First-principles data

PtSi2 [Pnnm, no. 58] was studied in HSE06, where its V/N equals 15.8 Å³ per atom. Mn2CoAl [F-43m, no. 216] (-1.5% biaxial strain in the (110) plane) was studied in r2SCAN+rVV10 (remark: doubtful: the run may have ended in a false, metastable or unconverged electronic or spin state), where its V/N equals 12.5 Å³ per atom.